Calculated properties

Within r²SCAN+rVV10, RbKMoO4 [C2/m] is found to have a ρ_calc of 3.64 g cm⁻³ and a crystal binding energy relative to isolated atoms of 5.03 eV/atom. Within r2SCAN meta-GGA, Na2Al4O7 (sodium aluminum oxide) [P-3, no. 147] is found to have a ρ_calc of 3.30 g cm⁻³ and a crystal binding energy relative to isolated atoms of 5.76 eV/atom. intermetallic VCrGa2 [I4/mmm, no. 139] was studied in DFT (PBEsol), where its ρ_calc equals 7.55 g cm⁻³, its ΔE vs. competing phases equals 162 meV per atom and its density of states at the Fermi level equals 0.78 per eV per atom. Within r2SCAN meta-GGA, LiAlGe2Si7As2 [R3m, no. 160] is found to have a ρ_calc of 3.17 g cm⁻³, a ΔE vs. competing phases of 46 meV per atom, a crystal binding energy relative to isolated atoms of 4.10 eV/atom and a density of states at the Fermi level of 0.05 per eV per atom. Within r²SCAN+rVV10, BeGaAsTe [Pna21, no. 33] is found to have a ρ_calc of 5.21 g cm⁻³, a ΔE vs. competing phases of 48 meV per atom and a crystal binding energy relative to isolated atoms of 3.52 eV/atom. SrGe2S2 [P-3m1, no. 164] was studied in r²SCAN+rVV10, where its ρ_calc equals 3.76 g cm⁻³, its ΔE vs. competing phases equals 85 meV per atom, its crystal binding energy relative to isolated atoms equals 4.32 eV/atom and its density of states at the Fermi level equals 0.03 per eV per atom. KCaCrO4F [C2/c, no. 15] was studied in r2SCAN meta-GGA, where its ρ_calc equals 2.70 g cm⁻³ and its crystal binding energy relative to isolated atoms equals 4.98 eV/atom. Within r2SCAN meta-GGA, Li2TiS3 (lithium titanium sulfide) [Fddd, no. 70] is found to have a ρ_calc of 2.67 g cm⁻³, a ΔE vs. competing phases of -38 meV per atom and a crystal binding energy relative to isolated atoms of 4.33 eV/atom. Bi7Ga2O11 (bismuth gallium oxide) [Aem2, no. 39] was studied in r2SCAN meta-GGA, where its ρ_calc equals 8.63 g cm⁻³, its ΔE vs. competing phases equals 75 meV per atom, its crystal binding energy relative to isolated atoms equals 3.93 eV/atom and its density of states at the Fermi level equals 0.09 per eV per atom. Ti2NbCd3 [Amm2] was studied in r2SCAN meta-GGA, where its ρ_calc equals 7.57 g cm⁻³, its crystal binding energy relative to isolated atoms equals 3.18 eV/atom and its density of states at the Fermi level equals 0.664 per eV per atom. Ge4Te5 [R3m, no. 160] (spin polarisation off) was studied in r²SCAN+rVV10, where its ρ_calc equals 6.24 g cm⁻³, its crystal binding energy relative to isolated atoms equals 3.23 eV/atom and its density of states at the Fermi level equals 0.378 per eV per atom. In the lab, ThSiO4 (I41/amd) shows a density of 6.668 g/cm³ (thorite, X-ray). ThSiO4 [I41/amd] was studied in r2SCAN meta-GGA, where its ρ_calc equals 6.65 g cm⁻³, its ΔE vs. competing phases equals -19 meV per atom and its crystal binding energy relative to isolated atoms equals 7.29 eV/atom. Within HSE06 hybrid DFT, LaSmCu2O4 (lanthanum samarium copper oxide) [R-3m, no. 166] is found to have a ρ_calc of 5.76 g cm⁻³ and a ΔE vs. competing phases of 11 meV per atom. MgAl2Te4 (magnesium aluminum telluride) [I-4, no. 82] was studied in r²SCAN+rVV10, where its ρ_calc equals 4.34 g cm⁻³, its ΔE vs. competing phases equals -19 meV per atom and its crystal binding energy relative to isolated atoms equals 3.45 eV/atom. K2Mo3ReO12 (potassium molybdenum rhenium oxide) [Fmmm, no. 69] was studied in r2SCAN meta-GGA, where its ρ_calc equals 5.44 g cm⁻³, its ΔE vs. competing phases equals 54 meV per atom, its crystal binding energy relative to isolated atoms equals 5.40 eV/atom and its density of states at the Fermi level equals 0.19 per eV per atom. Within r2SCAN meta-GGA, Na2BiSbSe4 [P21/m] is found to have a ρ_calc of 5.42 g cm⁻³, a ΔE vs. competing phases of 18 meV per atom and a crystal binding energy relative to isolated atoms of 2.93 eV/atom.